Computed values

ordered In₁.₅Ga₀.₅S₃ (space group R3, rhombohedral), +3% biaxial strain in the (0001) plane, other dimensions held; PBEsol+D3(BJ); theoretical energy gap: 0.0 eV
elemental antimony (space group Cmmm, orthorhombic); PET-MAD-S 1.6 (machine-learned potential); relative total energy (I41/amd phase taken as zero): -112.2 meV/atom
NaYF4 (space group R-3m), at 2.5 GPa; PBE0@PBE; theoretical energy gap: 10.2 eV
Hg6 S2 Se3 Te1 (space group P2, monoclinic); PET-OMat-S (machine-learned potential) (remark: without LO-TO splitting); ω_max(Γ): 329 cm-1